r2SCAN run on rhombohedral aluminum carbide(11-20) surface, film thickness 6.6 Å finished: surface energy = 2.0 J/m²
PET-OMat-S+D3(BJ) (machine-learned potential) run on Ga₃In₃SbP₅ in P31m finished: formation energy = -0.2 eV per atom
PBEsol run on Ge₄S₂SeTe(010) surface in Cm, film thickness 9.9 Å finished: ionization energy = 4.8 eV
PBEsol run on C49-titanium disilicide(100) surface, film thickness 5.3 Å finished: work function = 4.4 eV; vs experiment: TiSi2 (Fddd): work function = 3.95 eV
PBEsol run on ZnMg₃Si₂O₈ in P-3m1 finished: elastic constant C44 = 71.06 GPa, Poisson's ratio (Hill average) = 0.319, longitudinal speed of sound in a polycrystal = 7.374 km/s, transverse speed of sound in a polycrystal = 3.805 km/s, elastic Debye temperature = 580.1 K
PBEsol0 run on Ga₂InSc₃N₆ in Cm finished: calculated widest gap near the Fermi level = 3.239 eV, calculated gap between filled and empty levels = 3.239 eV
PW91 run on ordered Mg₀.₅Zn₀.₅Te in P3m1, neutral vacancy on the Zn sublattice, 36-atom simulation cell, with respect to the elemental phases (remark: doubtful: it includes the strain energy of another functional's geometry) finished: formation energy = 2.3 eV
r2SCAN run on ordered Hf₀.₅Ti₀.₅S₂ in P2/m, atomically thin sheet, 1L finished: calculated band gap = 0.7 eV
PBE run on BaPb in Cmcm finished: formation energy = -0.6 eV per atom; vs experiment: formation enthalpy = -150 kJ/mol, or -0.7773 eV/atom
vdW-DF2 run on alpha-Si3N4 in P31c (remark: doubtful: it includes the strain energy of another functional's geometry) finished: formation energy = -1.1 eV per atom; vs experiment: formation enthalpy = -850.9 kJ/mol, or -1.26 eV/atom (α)
WC run on rhombohedral bismuth (remark: doubtful: the k-mesh, or the interpolation on it, may be too coarse) finished: density of states within about 0.2 eV of the Fermi level = 0.063 states/eV per atom
PBE run on ordered In₀.₅Al₀.₅N(010) surface in Pmc2₁, film thickness 11.6 Å finished: electron affinity = 4.2 eV
PBE+D3(BJ) run on Sb₂S₂BrI in Pmn2₁ finished: lowest optical phonon at the zone centre (negative if imaginary) = 31.05 cm⁻¹, mean electronic relative permittivity = 9.908, long-wavelength refractive index (mean over directions) = 3.148
rev-vdW-DF2 run on BeGeAs₂(11-20) surface in R3m, film thickness 3.8 Å finished: ionization energy = 5.4 eV
r2SCAN run on NbSiC₂ in R3m, neutral vacancy on the C sublattice (next to 3 Nb and 1 Si), 28-atom simulation cell, with respect to the elemental phases finished: formation energy = 0.8 eV
PBEsol run on PbSO₃ (lead sulfite) in Pnma, (001) facet, film thickness 13.5 Å finished: mean distance to the nearest neighbour = 1.735 Å, distance between the film's outermost nuclei = 13.02 Å, shortest distance between two atoms = 1.507 Å